Relaxed structures from a DFT study of interstitial O near the interface of Al2O3 on GaN(0001)

They can include metastable forms and reference structures, such as a clean host or a free molecule. Learned potentials proposed many of the starting structures, and made any amorphous part.

A periodic cell (Al104Ga150H8N150O159, charge -1, net moment 1 μB), relaxed in HSE06:
571
Lattice="11.037 11.47 0 -11.92 11.47 0 -0.3313 -0.3754 23.6772" pbc="T T T"
N 0.791 10.079 0.026
N 5.157 14.717 -0.002
N -0.958 16.244 0.043
N 2.527 4.02 0.071
N -3.62 5.505 0.067
N 6.973 8.547 0.134
N -3.187 13.917 0.12
N 2.108 15.464 0.104
N -4.058 16.956 0.051
N 0.37 21.575 0.063
N 0.333 1.701 0.208
N -0.517 4.791 0.151
N 4.752 6.276 0.19
N -4.537 8.553 0.157
N -7.597 9.366 0.173
N 3.918 9.36 0.176
N 9.146 10.897 0.191
N -5.394 11.641 0.238
N 6.102 11.642 0.23
N -0.102 13.146 0.193
N 8.301 13.955 0.171
N 4.297 17.739 0.184
N 1.686 7.07 0.268
N -1.444 7.833 0.305
N -2.338 10.877 0.289
N 1.236 18.532 0.261
N -1.881 19.271 0.363
Ga -8.943 10.641 0.746
Ga 2.554 10.62 0.722
Ga 4.727 12.945 0.669
Ga -6.774 12.958 0.66
Ga -9.767 13.675 0.689
Ga 1.717 13.654 0.702
Ga -1.44 14.492 0.73
Ga -4.569 15.206 0.67
Ga 6.916 15.215 0.705
Ga -0.996 3.013 0.799
Ga 1.235 5.249 0.81
Ga -1.902 6.005 0.817
Ga -4.933 6.753 0.78
Ga 3.488 7.581 0.824
Ga 0.337 8.358 0.835
Ga 8.689 9.108 0.848
Ga -5.834 9.829 0.816
Ga 5.689 9.821 0.809
Ga -0.52 11.333 0.783
Ga 7.878 12.186 0.819
Ga -7.606 15.945 0.751
Ga 3.873 15.942 0.77
Ga 0.762 16.703 0.767
Ga -2.328 17.434 0.784
Ga -5.342 18.226 0.764
Ga 3.023 19.047 0.821
Ga -0.104 19.838 0.836
Ga -0.983 22.803 0.762
Ga -2.81 9.081 0.89
Ga -3.628 12.201 0.854
N 2.112 2.211 2.672
N -0.974 2.981 2.746
N 4.305 4.498 2.721
N -4.952 6.792 2.742
N 6.534 6.791 2.736
N -8.937 10.631 2.716
N 2.542 10.622 2.698
N -0.528 11.372 2.734
N 10.945 11.379 2.727
N -6.741 12.915 2.664
N 4.745 12.913 2.666
N 1.673 13.667 2.676
N -1.418 14.443 2.707
N -4.527 15.198 2.683
N 6.95 15.207 2.7
N 3.867 15.963 2.73
N 0.782 16.731 2.73
N 1.23 5.272 2.755
N -1.868 6.02 2.768
N 3.438 7.57 2.765
N 0.351 8.335 2.773
N -2.763 9.092 2.815
N 8.721 9.102 2.792
N -5.84 9.857 2.759
N 5.65 9.856 2.758
N -3.636 12.162 2.784
N 7.85 12.162 2.766
N -2.305 17.471 2.755
N 2.991 19.037 2.762
N -0.086 19.805 2.778
Ga -8.491 12.414 3.339
Ga 2.993 12.403 3.337
Ga -0.093 13.169 3.344
Ga -6.281 14.689 3.327
Ga 5.196 14.684 3.34
Ga 0.354 1.694 3.351
Ga 2.55 3.982 3.361
Ga -0.534 4.757 3.394
Ga -3.641 5.505 3.369
Ga 4.769 6.281 3.356
Ga 1.676 7.053 3.397
Ga -1.422 7.809 3.393
Ga -4.532 8.574 3.406
Ga 6.963 8.573 3.395
Ga -7.617 9.362 3.372
Ga 3.875 9.364 3.369
Ga 0.798 10.118 3.396
Ga -2.301 10.886 3.394
Ga 9.178 10.884 3.39
Ga -5.419 11.658 3.36
Ga 6.074 11.654 3.358
Ga -3.191 13.959 3.361
Ga 8.283 13.95 3.365
Ga 2.1 15.448 3.35
Ga -0.979 16.216 3.382
Ga -4.077 16.97 3.353
Ga 4.316 17.748 3.361
Ga 1.223 18.511 3.386
Ga -1.87 19.272 3.363
Ga 0.346 21.59 3.389
N 0.347 1.693 5.317
N 2.541 3.99 5.325
N -0.536 4.755 5.348
N -3.632 5.521 5.322
N 4.762 6.298 5.318
N -1.416 7.813 5.347
N 6.968 8.591 5.347
N -7.613 9.358 5.327
N 3.869 9.361 5.33
N 0.786 10.11 5.347
N -2.294 10.883 5.348
N 9.183 10.88 5.346
N -5.405 11.652 5.315
N 6.077 11.65 5.32
N -8.497 12.41 5.305
N 2.983 12.404 5.302
N -0.095 13.162 5.312
N -3.181 13.942 5.33
N 8.296 13.939 5.327
N -6.279 14.699 5.298
N 5.199 14.692 5.303
N 2.095 15.453 5.317
N -0.979 16.22 5.345
N -4.072 16.992 5.315
N 4.316 17.761 5.317
N 1.219 18.511 5.342
N -1.864 19.279 5.332
N 0.339 21.579 5.342
N 1.666 7.05 5.35
N -4.517 8.592 5.354
Ga 4.317 4.509 5.926
Ga -6.734 12.921 5.94
Ga 4.744 12.913 5.949
Ga -4.514 15.217 5.946
Ga 6.964 15.207 5.948
Ga 3.869 15.968 5.921
Ga 2.987 19.038 5.946
Ga -0.093 -0.085 5.986
Ga 2.102 2.205 5.966
Ga -0.972 2.965 5.968
Ga 1.225 5.267 5.985
Ga -1.869 6.029 5.966
Ga -4.952 6.798 5.952
Ga 6.535 6.802 5.952
Ga 3.436 7.573 5.957
Ga 0.345 8.328 5.989
Ga -2.736 9.096 5.973
Ga 8.744 9.091 5.975
Ga -5.848 9.874 5.961
Ga 5.639 9.867 5.964
Ga -8.939 10.631 5.965
Ga 2.546 10.631 5.978
Ga -0.529 11.388 5.99
Ga 7.849 12.149 5.959
Ga -3.636 12.152 5.956
Ga 1.662 13.668 5.964
Ga -1.409 14.433 5.971
Ga 0.781 16.729 5.983
Ga -2.312 17.5 5.963
Ga -0.107 19.792 5.975
N -0.082 -0.094 7.946
N 2.095 2.208 7.93
N -0.965 2.96 7.931
N -4.066 3.741 7.9
N 4.316 4.528 7.877
N -1.873 6.027 7.917
N -4.941 6.816 7.899
N 6.547 6.826 7.903
N -8.052 7.574 7.897
N 3.429 7.581 7.914
N 0.347 8.321 7.948
N -2.716 9.095 7.927
N 8.76 9.092 7.934
N -5.849 9.888 7.914
N 5.636 9.874 7.921
N -8.948 10.629 7.918
N 2.532 10.632 7.934
N -3.636 12.139 7.917
N 7.855 12.139 7.916
N -6.745 12.924 7.891
N 4.73 12.917 7.901
N 1.656 13.666 7.929
N -1.397 14.424 7.938
N -4.51 15.227 7.904
N 3.869 15.98 7.868
N -2.319 17.503 7.926
N -0.104 19.787 7.938
N 1.214 5.269 7.958
N -0.516 11.377 7.953
N 0.775 16.731 7.961
Ga -2.743 2.454 8.534
Ga 2.57 3.991 8.528
Ga -6.714 6.297 8.485
Ga 4.783 6.318 8.501
Ga -4.503 8.618 8.513
Ga -7.619 9.362 8.534
Ga 6.074 11.67 8.545
Ga -3.187 13.93 8.51
Ga -6.289 14.708 8.492
Ga 5.192 14.705 8.497
Ga 2.129 15.441 8.534
Ga 0.339 1.675 8.604
Ga -0.576 4.753 8.57
Ga -3.636 5.528 8.553
Ga 1.676 7.062 8.574
Ga -1.415 7.793 8.584
Ga 6.985 8.615 8.55
Ga 3.864 9.372 8.553
Ga -10.693 10.088 8.602
Ga 0.791 10.089 8.625
Ga -2.285 10.883 8.577
Ga 9.191 10.874 8.59
Ga -5.418 11.679 8.565
Ga -8.498 12.404 8.562
Ga 2.976 12.404 8.595
Ga -0.085 13.14 8.627
Ga -1.022 16.227 8.567
Ga -4.082 17.017 8.577
Ga 1.232 18.535 8.558
Ga -1.861 19.269 8.604
N -6.696 6.311 10.412
N 4.81 6.352 10.431
N -4.491 8.668 10.447
N -3.188 13.938 10.439
N -6.297 14.725 10.42
N 5.191 14.726 10.424
N -2.74 2.459 10.473
N 2.604 3.995 10.491
N -0.604 4.752 10.546
N -3.66 5.532 10.515
N -1.411 7.758 10.538
N 7.004 8.668 10.497
N -7.628 9.369 10.477
N 3.85 9.389 10.503
N -2.264 10.892 10.53
N 9.217 10.879 10.545
N -5.455 11.731 10.534
N 6.055 11.713 10.487
N -8.526 12.4 10.516
N 2.157 15.437 10.497
N -1.053 16.229 10.545
N 1.255 18.515 10.539
N 0.332 1.647 10.592
N 1.697 7.035 10.562
N -10.678 10.032 10.569
N 0.805 10.027 10.598
N 2.95 12.405 10.562
N -0.086 13.109 10.632
N -4.117 17.028 10.559
N -1.854 19.241 10.57
Ga 4.385 4.578 11.039
Ga 1.219 5.222 11
Ga -4.533 15.198 11.019
Ga 0.785 16.699 10.952
Ga 2.109 2.221 11.14
Ga -1.007 2.94 11.131
Ga -4.089 3.72 11.052
Ga -4.962 6.865 11.059
Ga -7.99 7.576 11.081
Ga 3.487 7.593 11.079
Ga -2.707 9.111 11.094
Ga -5.852 9.914 11.06
Ga 5.64 9.93 11.067
Ga -3.641 12.163 11.141
Ga 4.725 12.983 11.142
Ga -1.452 14.403 11.087
Ga 3.931 16.019 11.067
Ga 6.525 6.903 11.184
Ga 8.783 9.117 11.184
Ga -8.939 10.617 11.186
Ga 2.536 10.627 11.248
Ga 7.841 12.147 11.169
Ga -6.813 13.017 11.182
Ga 1.679 13.696 11.244
Ga -1.945 6.024 11.273
Ga 0.334 8.241 11.255
Ga -11.986 11.291 11.283
Ga -0.512 11.276 11.316
Ga -2.389 17.511 11.304
Ga -0.096 19.725 11.25
H 7.86 12.105 12.708
H -3.558 12.193 12.68
O 1.087 5.023 12.834
O -4.88 7.349 12.829
O -4.628 14.793 12.828
O 0.717 16.527 12.777
O -7.603 7.442 12.883
O 3.884 7.479 12.887
O -2.408 8.961 12.922
O -6.151 9.919 12.875
O 5.348 9.999 12.886
O 4.454 13.311 12.927
O 6.873 14.852 12.876
O 4.279 16.18 12.931
O -7.072 16.304 12.861
O 1.817 2.416 12.97
O 6.636 7.521 12.974
O -7.281 13.54 12.953
O -1.548 14.442 13.005
O -2.806 20.461 13.032
O -1.076 3.022 13.071
O -2.429 6.133 13.137
O -0.243 10.717 13.117
O -8.897 10.852 13.063
O 1.364 13.972 13.117
O -0.674 22.252 13.088
O 0.215 7.851 13.156
O 2.566 10.862 13.154
O -2.872 17.652 13.166
O -0.173 19.378 13.164
Al -3.329 7.665 13.669
Al 5.144 14.728 13.735
Al -6.302 14.827 13.709
Al -0.003 15.113 13.709
Al 0.546 3.552 13.759
Al -6.181 8.301 13.799
Al 5.212 8.375 13.801
Al -3.214 14.259 13.8
Al -2.745 2.925 13.873
Al 4.023 6.013 13.916
Al 0.824 6.378 13.933
Al -7.323 10.777 13.936
Al 4.211 10.94 13.927
Al 3.551 17.481 13.933
Al 0.392 17.863 13.877
Al -3.707 19.182 13.86
Al -0.911 9.203 14.082
Al -1.287 20.764 14.117
Al -10.326 11.272 14.27
Al -8.952 13.891 14.35
Al 1.115 11.128 14.376
O 2.423 6.208 14.728
O -3.301 12.718 14.713
O 8.199 12.831 14.73
Al 2.236 13.93 14.681
O -0.736 16.638 14.651
O 1.945 17.671 14.774
O -0.287 5.287 14.867
Al -2.139 5.739 14.927
O -4.538 8.588 14.852
O -6.411 11.883 14.944
O -7.797 15.2 14.924
Al -2.559 17.093 14.903
O -6.398 6.798 15.048
O -7.249 9.33 14.971
O 4.327 9.457 14.978
O 3.572 15.067 15.047
O 5.048 6.855 15.064
O -1.882 7.626 15.111
O 5.015 11.997 15.065
O -2.953 15.357 15.095
O 0.425 0.878 15.162
O -2.536 4.036 15.176
O -2.067 10.215 15.217
O -0.079 12.249 15.213
O -8.87 12.269 15.161
O -5.305 14.363 15.161
O 6.153 14.466 15.235
O -2.102 19.029 15.221
O 0.367 21.236 15.202
O 1.467 3.178 15.26
O 7.279 8.474 15.3
O 0.67 9.587 15.254
O 9.549 10.304 15.335
O 2.491 12.294 15.329
Al -1.832 11.935 15.396
Al 9.717 12.061 15.381
O 0.691 14.724 15.442
O -4.416 17.271 15.452
Al -4.926 12.574 15.553
Al 6.559 12.652 15.585
O -3.947 5.943 15.695
Al -3.55 9.613 15.936
Al -5.005 7.293 16.135
Al 6.426 7.118 16.188
Al -4.487 15.579 16.217
Al -4.04 4.224 16.291
Al 8.174 9.688 16.278
Al -7.446 12.306 16.446
Al -0.489 16.159 16.413
Al 2.479 6.571 16.456
O -4.253 11.065 16.548
O 7.242 11.159 16.469
Al 1.896 17.959 16.522
Al 0.686 2.133 16.589
Al 4.03 12.353 16.566
O -1.125 1.692 16.748
Al -0.098 5.245 16.66
Al -7.427 9.112 16.666
Al 4.139 9.215 16.678
Al 0.075 13.313 16.738
Al -7.653 15.452 16.674
O -2.088 16.989 16.748
O 0.755 6.78 16.775
O -8.962 8.21 16.847
O 2.677 8.263 16.802
Al 3.868 15.446 16.77
O 0.191 17.776 16.801
Al 0.931 8.9 16.884
O -1.7 12.851 16.882
Al -1.48 18.663 16.949
Al 0.664 20.817 16.864
O -1.728 5.866 17.001
Al -1.921 7.639 17.037
O -3.572 8.265 17.095
O -5.807 12.86 17.152
O 5.722 12.938 17.24
O -8.114 13.848 17.223
O 5.374 8.108 17.349
O -6.059 15.925 17.273
O 3.172 5.245 17.37
O -6.2 8.002 17.355
O -7.554 10.735 17.396
O 3.362 13.863 17.385
O 5.452 16.012 17.386
O 2.721 16.697 17.421
O -0.897 20.264 17.372
O 0.231 3.752 17.473
O -0.783 8.916 17.461
O 4.016 10.786 17.496
O -4.394 18.017 17.493
O -0.516 14.892 17.619
O -3.511 15.235 17.724
O -2.986 3.835 17.782
Al -1.998 2.429 18.039
O 8.448 9.33 17.997
Al 6.718 11.805 18.042
Al -4.809 11.824 18.07
O 0.986 12.748 18.139
O -10.382 12.992 18.11
Al -2.391 13.936 18.09
Al -3.184 16.964 18.398
O 1.523 9.764 18.459
O -9.857 9.978 18.481
Al -2.417 5.371 18.72
O 8.118 12.545 18.741
O -2.045 18.403 18.741
O -3.484 12.643 18.789
Al -1.758 20.913 18.847
O -12.152 11.157 18.915
Al -8.636 13.816 18.922
O -1.807 7.252 19.057
Al -6.468 7.667 19.087
Al 5.138 7.685 19.061
Al 3.006 13.805 19.131
Al -6.041 16.087 19.105
Al -1.253 9.265 19.166
O 6.03 10.694 19.2
O -5.647 10.774 19.218
Al 1.068 11.358 19.207
Al -10.435 11.538 19.158
Al 5.46 16.132 19.217
Al 0.344 3.54 19.334
O 4.661 6.009 19.348
Al -7.481 10.642 19.322
O -0.91 2.289 19.447
O 2.173 3.719 19.389
O -0.764 5.005 19.432
Al 2.944 5.356 19.38
O 1.656 6.651 19.424
O -7.802 8.796 19.394
O 3.787 8.808 19.438
O -2.854 10.106 19.364
Al 4.202 10.635 19.396
O -0.664 10.961 19.393
O 1.74 15.1 19.382
Al 2.428 16.797 19.397
O 4.167 17.46 19.431
O 1.195 18.142 19.412
Al -0.091 14.8 19.469
Al 7.392 9.579 19.638
O 3.012 12.05 19.613
O -8.554 12.113 19.584
O -1.399 13.594 19.553
O -7.111 14.741 19.641
Al 1.384 19.957 19.614
O -3.942 5.219 19.724
Al 1.968 8.444 19.657
Al -2.107 11.926 19.696
O 4.472 14.733 19.73
O -4.429 16.587 19.722
Al 9.505 12.047 19.775
O -1.043 16.285 19.768
Al -0.655 18.071 19.843
Al -0.209 6.687 19.861
O 6.601 8.045 19.889
O -5.039 8.098 19.948
Al -4.431 9.697 19.876
O -0.458 20.038 19.961
O 0.114 8.493 20.129
O 8.981 10.266 20.088
O 1.182 11.146 21.12
O -10.453 11.228 21.073
O 0.541 3.668 21.297
O 3.056 5.184 21.305
O -7.602 10.608 21.287
O 4.029 10.612 21.334
O 2.567 16.6 21.32
O -9.529 8.657 21.433
O -2.651 12.069 21.427
O -5.221 13.524 21.373
O 6.349 13.601 21.398
O 0.147 14.85 21.404
O 2.069 8.633 21.471
O 9.008 12.262 21.513
O 3.021 13.743 21.525
Al -6.689 14.419 21.542
O -2.505 3.902 21.614
O -0.713 6.322 21.585
O 7.194 9.741 21.579
O -4.291 9.757 21.644
Al -8.818 11.944 21.641
O -8.524 13.771 21.555
Al 4.854 14.427 21.616
O -2.978 15.288 21.591
O -6.132 16.225 21.579
O 5.359 16.275 21.569
Al -4.318 16.569 21.62
O -1.091 17.831 21.6
Al -3.881 5.144 21.684
O -3.488 6.933 21.743
O -6.707 7.645 21.74
O 4.865 7.627 21.707
O -1.49 9.249 21.741
Al 2.757 11.9 21.653
Al -1.277 15.954 21.706
O -3.866 18.359 21.722
Al 2.244 3.675 21.842
Al 6.671 8.084 21.829
Al 0.485 9.569 21.754
Al -0.038 21.053 21.762
Al -0.859 4.529 21.949
Al -4.892 8.069 21.895
Al -3.598 13.592 21.903
Al 1.818 15.064 21.898
Al 4.5 5.898 22.012
Al -7.896 8.997 21.989
Al 3.704 8.986 21.992
Al 8.78 10.448 21.957
Al 7.952 13.648 21.971
Al 4.003 17.366 21.999
O -1.81 20.643 21.957
Al -2.754 10.458 22.147
Al -1.878 7.527 22.158
Al -2.272 18.957 22.222
H -0.061 1.312 22.868
H 1.361 6.721 22.927
H -5.679 11.244 22.896
H 5.821 11.21 22.888
H -0.439 12.779 22.851
H 0.879 18.19 22.92
N -8.844 11.988 23.633
N 2.658 11.979 23.639
N -6.669 14.335 23.67
